At the r²SCAN level, hexagonal IrB [P-6m2] shows an ε1 at 633 nm of 2.0 and an ε2 at 633 nm of 20.
At the r²SCAN level, Cr2S3 [P-3] shows a mn* parallel to the (001) plane of 1.3 m_0 and an electron effective mass me* along the c direction of 0.45 m_0.